Computed values

| Compound | Space group | Case | Theory | Remark | Result |
|---|---|---|---|---|---|
| clean CoSi2(111) with the surface stacking sequence Si/Co/Si | - | surface Co atom (bonded to 7 Si, and to In of the adsorbate; 0.6 Å below the adsorbate-free surface's top heavy atom; one of 3 alike) beside reacted InMe3 (split into CH3In (on Co and Si), CH3 (on Co and Si) and CH3 (on Si)), adsorbate coverage of 0.91 per nm² | r²SCAN on r²SCAN+rVV10 geometries | other products may be lower | ground-state Bader charge of Co -1.12 e; final-state Bader charge of Co, including the core-hole charge -0.80 e; peak-to-peak variation of the initial-state cobalt 2p3/2 shift among like atoms 0.09 eV |
| IrO2 | P42/mnm | Co migration by the interstitial mechanism | r²SCAN | - | QTAIM charge of Co in the ground-state configuration 1.16 e; μ(Co) in the lowest-energy state 2.17 Bohr magnetons; defect-induced volume change upon relaxation, lowest-energy state 10.6 Å3; shortest Co-O distance in the lowest-energy state 1.92 angstrom; shortest Co-Ir distance in the lowest-energy state 2.49 angstrom |
| an extra Co atom in amorphous GeO2 | - | charge +1, mean over cells' lowest sites | r²SCAN | a learned potential made the glass | Bader partial charge of cobalt 0.94 e; total spin magnetic moment 2 Bohr magnetons |
| cubic cobalt aluminide | #221 | - | r²SCAN | - | Bader net atomic charge on Co with 8 Al and 6 Co nearest neighbours -2.04 e; Bader net atomic charge on Al with 8 Co and 6 Al nearest neighbours 2.04 e |
| pristine Co(0001) | - | surface Co atom (bonded to 9 Co, and to O and Cl of the adsorbate; 0.2 Å above the adsorbate-free surface's top heavy atom) beside intact adsorbed MoOCl4, adsorbate coverage of 1.19 per nm² | r²SCAN on r²SCAN+rVV10 geometries | at best metastable, as a reacted form is lower | ground-state Bader charge of Co 0.24 e; final-state Bader charge of Co, including the core-hole charge 0.10 e; ground-state spin moment on the cobalt atom 1.83 Bohr magnetons; spin moment on the cobalt atom in the core-hole final state 0.49 Bohr magnetons |
| cobalt interstitial in amorphous Hf2Si2O5N2 | - | net charge +2, mean of per-cell minimum-energy sites | r²SCAN | a learned potential made the glass | Bader partial charge of cobalt 1.30 e; total spin magnetic moment 3 Bohr magnetons |